DFT results

Formula	System	Method	Remark	Marcus activation energy for electron capture by the defect in charge state -2 [eV]
β-Si3N4	osmium substitutional on silicon, M_tot = 0 μ_B at q = -2, M_tot = 1 μ_B at q = -3	HISS	one charge is never the lowest (negative U); the spin is unsure; such barriers missed their lab check, and real ones can be far lower	0.14